Simulation summary

| formula | space group | case | functional | remark | result |
|---|---|---|---|---|---|
| (10-4)-oriented Ge7Si9 surface | P1, No. 1 | top layer Ge4Si4, then Ge3Si5 | DFT (r2SCAN) | - | work function Φ 4.7 eV |
| (001)-oriented MnPd5S surface | P4/mmm, No. 123 | top layer a half-occupied layer of S, then 2 Pd | DFT (r2SCAN) | - | direction-averaged surface stress (tensile positive) 1.3 N/m |
| monoclinic ZrO2 | P21/c | Sc on Zr's site next to Ti on Zr's site | PBE0 | the host may rearrange around Sc_Zr–Ti_Zr(+2); the host may rearrange around Sc_Zr(+1) | association energy (positive if bound) for (Sc_Zr–Ti_Zr) (q = +2) formed from Sc_Zr (q = +1) + Ti_Zr (q = +1) 0.07 eV |
| (0001)-oriented V3C2 surface | R-3c, No. 167 | top layer C, then 3 V | DFT (r2SCAN) | - | work function Φ 5.2 eV |